DFT results

4H-silicon carbide (P63mc), Ir_Si, 4H polytype, charge -1, spin 1, on the hexagonal site of Si, about Cs symmetry, nucleus: Si with 4 C at 1.85 to 1.90 Å, 3.11 Å from the atom with the most spin, mean of 2 alike by DD-PBE0 on HSE06 geometries (remark: the ground state is unsure) => net spin on the atom (in its Voronoi cell) 0.042 electrons